First-principles data

formula	symmetry	theory	average net Bader charge per Tl atom [e]	average net Bader charge per Ho atom [e]	average net Bader charge per S atom [e]
HoTlS2	R-3m	r2SCAN+rVV10	0.62	1.95	-1.28